Calculated properties

Formula  Space group  System  Functional  Remark  Defect formation energy [eV]
RaPdO2  Cmcm  neutral Pd vacancy, 32-atom cell, from the pure elements  PBEsol  -  0.79
PbSi2C3  P3m1  neutral C-site vacancy (site 4 of 6), 36-atom supercell, referenced to the pure elements  PBEsol  -  3.50
Ag14InSn  P4/mmm  neutral antisite In on the Ag sublattice (site 2 of 5), 32-atom supercell, referenced to the pure elements  LDA  doubtful: it includes the strain energy of another functional's geometry  -0.42
Y3GeC  Cmcm  neutral antisite Ge on the C sublattice, 30-atom supercell, referenced to the pure elements  MACE-MPA-0 (machine-learned potential)  -  0.19
BaIn4Ga3  P4/mmm  neutral antisite Ga on the In sublattice, 32-atom supercell, referenced to the pure elements  BEEF-vdW  doubtful: it includes the strain energy of another functional's geometry  -0.21
Mg2SnSiN4  P21  neutral Mg-site vacancy (site 2 of 2), 32-atom supercell, referenced to the pure elements  LDA  doubtful: it includes the strain energy of another functional's geometry  6.93
HfZrSnN  P-6m2  neutral Hf-site vacancy, 32-atom supercell, referenced to the pure elements  r2SCAN  doubtful  1.56
La4BiAs2Te  P2/m  neutral antisite Bi on the Te sublattice, 32-atom supercell, referenced to the pure elements  PET-OMAD-S (machine-learned potential)  -  1.40
Sr3Mg2Au4Ga2  P-3m1  neutral Au vacancy (4-fold site), 33-atom cell, from the pure elements  r2SCAN  -  1.66
Cs2Ga3  Fmmm  neutral F interstitial, in the cesium-rich limit, using a cell of 30 atoms  PBEsol  -  -3.96
ScZnIn2  Cmcm  neutral Zn-site vacancy, 32-atom supercell, referenced to the pure elements  PET-OMat-S (machine-learned potential)  -  0.49
BaYF5  P4/mmm  neutral Ba vacancy, 28-atom cell, from the pure elements  SOGGA  doubtful: it includes the strain energy of another functional's geometry  13.32
La4BiAsSe2  P2/m  neutral La-site vacancy (next to 1 As, 2 Bi and 3 Se), 32-atom supercell, referenced to the pure elements  PBEsol  doubtful  3.12
Mg6Pt5Au  P2/m  neutral N interstitial, 24-atom supercell, referenced to the pure elements  MS-B86bl  doubtful: it includes the strain energy of another functional's geometry  2.10
Ti2SiAsTe2  -  neutral Si vacancy in a sheet, 24-atom cell, from the pure elements  PET-OMAD-S (machine-learned potential)  -  0.88
Sr2Au3Bi  Fmmm  neutral Sr-site vacancy (13-fold site), 36-atom supercell, referenced to the pure elements  r2SCAN  -  3.59